We ran r²SCAN on Pd3AuGa4 (R3) and found that its volume-normalised absorption cross-section of a small spherical particle in water over 400–700 nm is 13 μm²/μm³ and its volume-normalised absorption cross-section of a small spherical particle in water over 700–1350 nm is 4.3 μm²/μm³.